VB3 in R-3m, (11-20) surface, 7.3 Å film by r2SCAN → surface energy per unit area 3.31 J/m²